Calculated properties

tetragonal Cu₂MgSiTe₄ in I4̄2m, no. 121, (001) surface plane by r2SCAN+rVV10 -> semilocal electron affinity χ = E_vac − EC 3.69 eV, E_vac − E_VBM (semilocal DFT) 4.71 eV
ZrZn2Ge2 in Cmcm, (010) surface by r2SCAN -> surface energy σ 0.98 J m⁻²
orthorhombic ZrVFe in Amm2, no. 38 by r2SCAN -> mean atomic volume 15.7 Å3/atom
ludwigite-type Ni₂GaO₂(BO₃) by r2SCAN+U -> rigidity modulus 86 GPa, E-modulus 224 GPa
GeCN3H6I3 in P21/c, Ga on Ge's site by the study of a defect (r2SCAN+rVV10, against HSE06's band edges) -> ΔHf of the defect at EF = E_VBM + Eg/2 in its most favorable growth limit 0.58 eV
La2SiN3 in Cmce by r2SCAN -> net magnetic moment μ 0.00 Bohr magnetons per atom
cubic ThCuIn in F4̄3m, no. 216 by PBEsol -> net magnetic moment μ 0.00 Bohr magnetons per atom
tetragonal CsBa₂Co₂F₁₁ in I4/mmm, no. 139 by r2SCAN+U -> mean atomic volume 17.1 Å3/atom
triclinic NiAsO₃ in P1, no. 1 by HSE06, on the structure from r2SCAN+U -> ε_inf 3.85
Mn5Al in Cmmm, (010) surface by r2SCAN (remark: on the Mn side of (010), next to Mn) -> r2SCAN N₂* dissociation barrier 1.30 eV, E_ads(dissociated N₂, adjacent fragments, r2SCAN) -3.45 eV, r2SCAN transition-state energy for N₂ dissociation -0.172 eV
hexagonal CaPt₅ in P6/mmm, no. 191 by r2SCAN -> formation enthalpy -0.59 eV atom⁻¹
cubic Nd₇DySe₈ in Fm3̄m, no. 225 by r2SCAN+rVV10 -> formation enthalpy -2.12 eV atom⁻¹
tetragonal Ni₄FeS₄ in I4̄2m, no. 121, (112) surface plane by RPBE -> energy of hydrogen adsorption with the revised Perdew–Burke–Ernzerhof (RPBE) functional 0.27 eV
orthorhombic BT4 in Pmmn, no. 59, (001) surface plane by r2SCAN+rVV10 -> ionization energy 7.45 eV
tetragonal Ti₃Ge in I4̄, no. 82 by r2SCAN -> mass density 5.36 g/cc, energy relative to competing phases 16 meV/atom, E_coh per atom 4.97 eV atom⁻¹, density of states at the Fermi level 0.82 per eV per atom
chalcopyrite ZnSiAs2 in I-42d by a search for surface states (r2SCAN) (remark: may differ on a face or cut of like energy) -> calculated extension of empty surface states into the gap from the conduction band edge 0.75 eV, calculated band gap narrowing due to occupied surface states 0.00 eV, calculated total extent of surface states into the band gap 0.75 eV
NaCaPd2Si in C2 by LDA -> net magnetic moment μ 0.00 Bohr magnetons per atom
Rb3AgSi4 in Pmmn by r2SCAN -> mass density 3.07 g/cc, energy relative to competing phases -19 meV/atom, E_coh per atom 3.09 eV atom⁻¹
trigonal SrBi₄Te₇ in P3̄m1, no. 164 by HSE06+D3 -> calculated Eg^dir 0.76 eV, calculated fundamental gap including spin–orbit effects 0.06 eV, mass density 7.63 g/cc, energy relative to competing phases 26 meV/atom
monoclinic BaSc₂F₈ in C2/m, no. 12 by r2SCAN -> mass density 4.66 g/cc, energy relative to competing phases 16 meV/atom, E_coh per atom 5.81 eV atom⁻¹
orthorhombic Mo₂IrB₂ in Pnnm, no. 58, (221) surface plane by PBEsol -> surface energy σ 2.73 J m⁻²
Li3Au2In3 in R3m by r2SCAN -> mass density 8.75 g/cc, energy relative to competing phases 14 meV/atom, E_coh per atom 2.80 eV atom⁻¹, density of states at the Fermi level 0.22 per eV per atom
tetragonal Sr₃FeTiO₇ in I4mm, no. 107 by r2SCAN+U -> bulk modulus 146 GPa
D03 Ta₃W in Fm3̄m, no. 225 by r2SCAN -> net magnetic moment μ 0.00 Bohr magnetons per atom